Computed values

Calculations on cubic BaSrCaFeS$_{6}$ in #216 with PBEsol yield a density of states within about 0.2 eV of the Fermi level of 0.721 states/eV per atom, a spin polarisation near the Fermi level of -41.93 % and a largest spin moment on one atom of 1.941 μB.
Calculations on cubic antiperovskite Ni$_{3}$InC with HSE06 yield a bulk modulus of 208 GPa.
Calculations on HfTiSe2Te2 in P3m1 (on the lattice of HfZrSe2Te2) with vdW-DF3-opt2 yield a density of states within about 0.2 eV of the Fermi level of 0.338 states/eV per atom.
With r2SCAN, we obtain for rhombohedral RbCl$_{3}$ in #166 (remark: doubtful) a hole mass (harmonic mean over directions) of 2.366 m_e.
Calculations on Mg2Zn3S4Te in R3m (+0.75% biaxial strain in the (0001) plane) with GW (G₀W₀@r²SCAN) yield a theoretical band gap of 1.7 eV.
With r2SCAN, we obtain for Li3TaSe4 in P-43m (on the lattice of Li3VSe4) a mean distance to the nearest neighbour of 2.469 Å and a mean distance from the Ta site to its 4 nearest neighbours of 2.398 Å.
With mBEEF, we obtain for cubic Nb$_{2}$MoRu in #225 an energy of formation of -0.3 eV per atom.
Calculations on monoclinic PoSe$_{2}$ in #12 with HSE06+D3(BJ) (remark: doubtful) yield a hole mass (harmonic mean over directions) of 0.234 m_e.
Calculations on rhombohedral IrPt in #166 with PBEsol yield an elastic Debye temperature of 350.8 K.
With PBEsol, we obtain for TiCu4Al in Cmmm an elastic Debye temperature of 411.9 K.
With r2SCAN, we obtain for Ag2HfCl6 in R-3 a lowest optical phonon at the zone centre (negative if imaginary) of 30.45 cm⁻¹, a mean electronic relative permittivity of 3.652, a long-wavelength refractive index (mean over directions) of 1.911 and a birefringence (extraordinary less ordinary index) of 0.022.
Calculations on cubic V$_{4}$SiTe$_{8}$ in #216 with PBEsol yield a volume of 24 Å³ per atom.